Formula & Space group & Functional & Electron effective mass [m0] \\
\hline
orthorhombic AlB3N2As2 & Pmm2, orthorhombic & rev-vdW-DF2 & 0.47 \\